DFT results

crystal; space group; functional; result
O6 Pb1 Ta2; Pm; HSE06 hybrid DFT; computed least direct gap 4.35 eV
(001)-oriented Hf3 N5 Nb5 O15 Ti2 surface; P21; r2SCAN meta-GGA; surface energy 1.42 J/m2
Re8BC; P-6m2; r2SCAN meta-GGA; "shear modulus 203 GPa; Young's modulus 519 GPa"
rock-salt ZnS; Fm-3m; HSE06 hybrid DFT; magnetic moment 0.00 μB/atom